Calculated properties

At the GGA-PBEsol level, trigonal MgScTa [P3m1] shows a density of states N(E) averaged over approximately E_F ± 0.2 eV of 0.638 states/eV per atom, a Fermi velocity averaged over the Fermi surface of 2.877 10⁵ m/s, a shear modulus (VRH average) of 38.77 GPa, a VRH Young's modulus of 100.6 GPa, an elastic constant C11 of 155.6 GPa and an elastic constant C12 of 66.43 GPa.
At the HSE06+D3 level, trigonal InS3Si [P-31m] (remark: without LO-TO splitting) shows a highest-frequency Γ mode without LO–TO splitting of 606 cm^-1.
According to SG4, monoclinic germylsodium [P2_1/m] has an ε(0) of 9.5.
At the vdW-DF-C09 level, cubic NbVW2 [Fm-3m] shows a calculated energy band gap of 0.00 eV.